Calculated properties

compound & space group & system & functional & remark & E$_{f}$ [eV per atom] \\
\hline
CaO$_{6}$PbSn$_{2}$ & Amm2 & - & MACE-MPA-0 (machine-learned potential) & - & -1.93 \\
CrN$_{2}$Nb & P4/mmm & - & DFT-PBE & doubtful: it includes the strain energy of another functional's geometry & -0.70 \\
CoMnNa$_{2}$O$_{3}$ & P2$_{1}$2$_{1}$2$_{1}$ & - & PBE+U & - & -1.61 \\
CoNiSi$_{4}$ & R$\bar{3}$m & - & DFT-PBE & doubtful: it includes the strain energy of another functional's geometry & -0.43 \\
H$_{4}$ScTi & R$\bar{3}$m & - & DFT-PBE & - & -0.59 \\
CNTaW & P3m1 & - & optB86b-vdW & doubtful: it includes the strain energy of another functional's geometry & -0.51 \\
RhCo4Ag & P-6 & - & RPBE & - & 0.22 \\
Pb3HgSe4 & Pm & - & DFT-PBEsol & - & -0.31 \\
N$_{11}$Sc$_{3}$Si$_{6}$ & P4bm & - & PBE+rVV10L & doubtful: it includes the strain energy of another functional's geometry & -1.28 \\
K$_{2}$O$_{6}$SbTa & P4/mmm & - & DFT-PBE & - & -2.09 \\
Cs2LiNi3F12 & C2/m & - & PBE+U & - & -2.38 \\
CNRuTi & R3m & - & DFT-r2SCAN & - & -0.56 \\
MoCr3Si4 & R3 & - & DFT-r2SCAN & - & -0.13 \\
Fe$_{3}$Mn & P$\bar{6}$m2 & - & DFT-PBEsol & - & -0.04 \\
Hg$_{3}$Sb$_{2}$ & Pn$\bar{3}$m & - & SevenNet-l3i5 (machine-learned potential) & - & 0.15 \\
Mo3ReS8 & Imm2 & - & DFT-r2SCAN & doubtful: it includes the strain energy of another functional's geometry & -0.81 \\
Br$_{6}$Cs$_{3}$Y & Fm$\bar{3}$m & - & MS2 & doubtful: it includes the strain energy of another functional's geometry & -2.02 \\
ZnSiN2 & R3m & - & PET-OMat-S (machine-learned potential) & - & -0.53 \\
LiNa$_{2}$S$_{3}$ & Amm2 & - & PBE+D3 & doubtful: it includes the strain energy of another functional's geometry & -0.94 \\
Ca2SbBr & P-6m2 & - & DFT-PBEsol & - & -1.33 \\
ordered GaP$_{0.5}$As$_{0.5}$ & P3m1 & P3m1 site ordering, fraction of unlike pairs = 17% & DFT-PBEsol & doubtful: it includes the strain energy of another functional's geometry & -0.34 \\
ordered In$_{0.25}$Ga$_{0.75}$P$_{0.5}$Sb$_{0.5}$ & R3m & - & DFT-r2SCAN & - & -0.30 \\
Mn3AlC & Pm-3m & - & DFT-PBE & - & -0.24 \\
K2SrCdSb2 & Pmc21 & - & DFT-PBEsol & - & -0.63 \\